DFT results

DFT-LDA run on rhombohedral MnFeSSe(11-20) (R3m, rhombohedral), 7.0 Å thick (remark: doubtful) finished: electron work function = 4.91 eV
DFT (PBEsol) run on MgZn2-type Al2Hf(10-10), 4.5 Å thick finished: electron work function = 3.93 eV